Simulation summary

MACE-MPA-0 (machine-learned potential) predicts that LaBiSc2O6 in I-42m, No. 121 has a min. optical phonon freq. at Γ (imag. as negative) of -184.8 cm⁻¹.
PET-OMAD-S (machine-learned potential) predicts that K$_{2}$AgSb in Cmcm, no. 63 has a min. optical phonon freq. at Γ (imag. as negative) of 52.61 cm⁻¹.
In experiments on unstrained BN (phase not stated), the electronic permittivity is 4.5 (optical dielectric constant). r2SCAN predicts that w-boron nitride (uniaxially strained by +3% along [0001], zero transverse strain) has a min. optical phonon freq. at Γ (imag. as negative) of 479.5 cm⁻¹ and an average high-frequency dielectric constant of 4.521.
MACE-MPA-0 (machine-learned potential) gives Mn$_{2}$Al$_{2}$PbSi in P4mm, no. 99 a min. optical phonon freq. at Γ (imag. as negative) of 97.39 cm⁻¹.